Calculated properties

Q: What does r²SCAN give for Sb in place of Ge at the interface of GeO2 on Ge(001) (1.55×10¹⁴ per cm²) (remark: includes band bending; an idealized interface; this method failed its lab check)?
A: The ΔV_dopant (electron energy, GeO₂ − Ge) is 0.09 eV.